Computed values

Calculations on YGaF$_6$ (yttrium gallium fluoride) (C2/m) with r2SCAN+rVV10 yield an exfoliation energy (E$_{exf}$) of 25.0 meV/Å², an exfoliation energy of 81 meV per atom, a rigid-layer exfoliation energy of 31.5 meV/Å² and a monolayer ionization potential of 10.17 eV.
With r2SCAN+rVV10, we obtain for GeIrS$_4$ (C2/m) an exfoliation energy (E$_{exf}$) of 23.4 meV/Å², an exfoliation energy of 82 meV per atom, an exfoliation energy E$_{exf}$ referenced to a more stable stacking sequence of 29.9 meV/Å², a monolayer density of states at the Fermi level of 0.59 per eV per atom and a work function of the layer of 6.46 eV.
With r2SCAN+rVV10, we obtain for GeI$_4$Sr (C2/m) an exfoliation energy (E$_{exf}$) of 10.8 meV/Å², an exfoliation energy of 63 meV per atom and an exfoliation energy E$_{exf}$ referenced to a more stable stacking sequence of 11.0 meV/Å².
With r2SCAN+rVV10, we obtain for silicon monotelluride (R$\bar{3}$m) an exfoliation energy (E$_{exf}$) of 57.8 meV/Å², an exfoliation energy of 373 meV per atom, a vacuum level shift ΔE$_{vac}$ across the layer of 0.57 eV and a monolayer thickness excluding van der Waals radii of 1.52 Å.
With r2SCAN+rVV10, we obtain for CrSiTe$_4$ (C2/m) an exfoliation energy (E$_{exf}$) of 19.9 meV/Å², an exfoliation energy of 85 meV per atom, a rigid-layer exfoliation energy of 26.8 meV/Å², a monolayer density of states at the Fermi level of 0.21 per eV per atom and a work function of the layer of 5.26 eV.
With r2SCAN+rVV10, we obtain for PdPtTe$_4$ (palladium platinum telluride) (P2/m) an exfoliation energy (E$_{exf}$) of 33.0 meV/Å², an exfoliation energy of 156 meV per atom and a monolayer ionization potential of 4.81 eV.
With r2SCAN+rVV10, we obtain for C9H4FeN2O4 (P21/c) an exfoliation energy (E$_{exf}$) of 28.0 meV/Å², an exfoliation energy of 37 meV per atom, a monolayer ionization potential of 3.96 eV and an E$_{vac}$ − E$_{CBM}$ (monolayer) of 2.87 eV.
With r2SCAN+rVV10, we obtain for C$_9$H$_6$CoN$_8$O$_2$ (C2) an exfoliation energy (E$_{exf}$) of 30.5 meV/Å², an exfoliation energy of 41 meV per atom, a monolayer ionization potential of 5.08 eV, an E$_{vac}$ − E$_{CBM}$ (monolayer) of 3.52 eV and a monolayer thickness excluding van der Waals radii of 10.40 Å.
Calculations on AcIF2 (P-3m1) with r2SCAN+rVV10 yield an exfoliation energy (E$_{exf}$) of 12.1 meV/Å², an exfoliation energy of 25 meV per atom and an exfoliation energy E$_{exf}$ referenced to a more stable stacking sequence of 12.3 meV/Å².
With r2SCAN+rVV10, we obtain for CaO$_4$Sb$_2$ (C2/m) an exfoliation energy (E$_{exf}$) of 19.7 meV/Å², an exfoliation energy of 34 meV per atom and an exfoliation energy E$_{exf}$ referenced to a more stable stacking sequence of 20.1 meV/Å².
Calculations on AgOs$_2$F$_{12}$ (silver osmium fluoride) (P$\bar{1}$) with r2SCAN+rVV10 yield an exfoliation energy (E$_{exf}$) of 15.9 meV/Å², an exfoliation energy of 26 meV per atom, a work function of the layer of 8.31 eV and a M$_{tot}$ (monolayer) of 5 μB per formula unit.
Calculations on BiPaS$_4$ (bismuth protactinium sulfide) (P2/m) with r2SCAN+rVV10 yield an exfoliation energy (E$_{exf}$) of 15.0 meV/Å², an exfoliation energy of 70 meV per atom and an exfoliation energy E$_{exf}$ referenced to a more stable stacking sequence of 15.6 meV/Å².
With r2SCAN+rVV10, we obtain for PdBr (palladium bromide) (R$\bar{3}$m) an exfoliation energy (E$_{exf}$) of 19.6 meV/Å², an exfoliation energy of 61 meV per atom, a monolayer density of states at the Fermi level of 0.56 per eV per atom, a work function of the layer of 5.04 eV and a monolayer thickness excluding van der Waals radii of 4.15 Å.
Calculations on Cl$_4$GaISn (C2/m) with r2SCAN+rVV10 yield an exfoliation energy (E$_{exf}$) of 9.7 meV/Å², an exfoliation energy of 58 meV per atom and a monolayer ionization potential of 6.80 eV.
Calculations on BaFSbSe$_2$ (P$\bar{1}$) with r2SCAN+rVV10 yield an exfoliation energy (E$_{exf}$) of 20.8 meV/Å², an exfoliation energy of 41 meV per atom and a monolayer ionization potential of 5.76 eV.
With r2SCAN+U+rVV10, we obtain for AgMn$_3$Cl$_8$ (silver manganese chloride) (C2/m) an exfoliation energy (E$_{exf}$) of 13.1 meV/Å², an exfoliation energy of 52 meV per atom, a monolayer density of states at the Fermi level of 0.31 per eV per atom, a work function of the layer of 7.27 eV and a M$_{tot}$ (monolayer) of 5.89 μB per formula unit.
Calculations on Au$_2$CaGeS$_4$ (I222) with r2SCAN+rVV10 yield an exfoliation energy (E$_{exf}$) of 25.2 meV/Å², an exfoliation energy of 137 meV per atom, a monolayer ionization potential of 6.24 eV and an E$_{vac}$ − E$_{CBM}$ (monolayer) of 3.82 eV.
Calculations on Br$_2$Te$_2$Zr (C2/m) with r2SCAN+rVV10 yield an exfoliation energy (E$_{exf}$) of 15.6 meV/Å², an exfoliation energy of 71 meV per atom and a monolayer ionization potential of 5.63 eV.
Calculations on PSSe$_3$Y (P$\bar{1}$) with r2SCAN+rVV10 yield an exfoliation energy (E$_{exf}$) of 14.8 meV/Å², an exfoliation energy of 54 meV per atom, a monolayer ionization potential of 6.30 eV and an E$_{vac}$ − E$_{CBM}$ (monolayer) of 4.36 eV.
Calculations on Br$_4$I$_3$Nb$_3$Se (P3m1) with r2SCAN+rVV10 yield an exfoliation energy (E$_{exf}$) of 16.6 meV/Å², an exfoliation energy of 71 meV per atom and a vacuum level shift ΔE$_{vac}$ across the layer of 0.39 eV.
With r2SCAN+rVV10, we obtain for FPSi (R3m) an exfoliation energy (E$_{exf}$) of 12.3 meV/Å², an exfoliation energy of 44 meV per atom, a vacuum level shift ΔE$_{vac}$ across the layer of 1.02 eV and a monolayer thickness excluding van der Waals radii of 2.54 Å.
With r2SCAN+rVV10, we obtain for Cd3ZnCl8 (R-3m) an exfoliation energy (E$_{exf}$) of 12.2 meV/Å², an exfoliation energy of 50 meV per atom, a monolayer ionization potential of 8.28 eV, an E$_{vac}$ − E$_{CBM}$ (monolayer) of 3.53 eV and a monolayer thickness excluding van der Waals radii of 2.94 Å.
Calculations on Ta2Se3 (C2/m) with r2SCAN+rVV10 yield an exfoliation energy (E$_{exf}$) of 21.5 meV/Å², an exfoliation energy of 71 meV per atom, a work function of the layer of 4.97 eV, a monolayer thickness excluding van der Waals radii of 4.67 Å and a relaxation strain of the exfoliated layer of 0.0 %.
With r2SCAN+rVV10, we obtain for TlGa$_2$PaCl$_8$ (thallium gallium protactinium chloride) (P2/m) an exfoliation energy (E$_{exf}$) of 9.9 meV/Å², an exfoliation energy of 59 meV per atom and a rigid-layer exfoliation energy of 11.9 meV/Å².
Calculations on Bi$_2$BrRhSe$_4$ (C2/m) with r2SCAN+rVV10 yield an exfoliation energy (E$_{exf}$) of 36.6 meV/Å², an exfoliation energy of 211 meV per atom and a monolayer ionization potential of 5.34 eV.
Calculations on Ba3Rh (C2/m) with r2SCAN+rVV10 yield an exfoliation energy (E$_{exf}$) of 32.5 meV/Å², an exfoliation energy of 212 meV per atom, a monolayer density of states at the Fermi level of 0.72 per eV per atom, a work function of the layer of 2.43 eV and a monolayer thickness excluding van der Waals radii of 3.32 Å.
Calculations on CaGe$_2$P$_2$ (R$\bar{3}$m) with r2SCAN+rVV10 yield an exfoliation energy (E$_{exf}$) of 43.0 meV/Å², an exfoliation energy of 108 meV per atom, a monolayer ionization potential of 4.95 eV and an E$_{vac}$ − E$_{CBM}$ (monolayer) of 3.80 eV.
Calculations on gallium bismuthide (P4/nmm) with r2SCAN+rVV10 yield an exfoliation energy (E$_{exf}$) of 27.7 meV/Å², an exfoliation energy of 106 meV per atom, a monolayer density of states at the Fermi level of 0.39 per eV per atom, a work function of the layer of 4.04 eV and a monolayer thickness excluding van der Waals radii of 3.87 Å.
With r2SCAN+rVV10, we obtain for CrGeS$_3$ (P2$_1$/m) an exfoliation energy (E$_{exf}$) of 18.6 meV/Å², an exfoliation energy of 40 meV per atom, an exfoliation energy E$_{exf}$ referenced to a more stable stacking sequence of 19.2 meV/Å² and a monolayer ionization potential of 5.84 eV.
With r2SCAN+rVV10, we obtain for SiSe (Cmc21) an exfoliation energy (E$_{exf}$) of 16.8 meV/Å², an exfoliation energy of 58 meV per atom, a monolayer ionization potential of 4.98 eV and an E$_{vac}$ − E$_{CBM}$ (monolayer) of 4.16 eV.
With r2SCAN+rVV10, we obtain for Sn2Se3S (P-1) an exfoliation energy (E$_{exf}$) of 15.4 meV/Å², an exfoliation energy of 64 meV per atom and an exfoliation energy E$_{exf}$ referenced to a more stable stacking sequence of 16.7 meV/Å².
With r2SCAN+rVV10, we obtain for ScInCl$_6$ (scandium indium chloride) (C2) an exfoliation energy (E$_{exf}$) of 10.8 meV/Å², an exfoliation energy of 48 meV per atom, a monolayer ionization potential of 8.55 eV and an E$_{vac}$ − E$_{CBM}$ (monolayer) of 4.49 eV.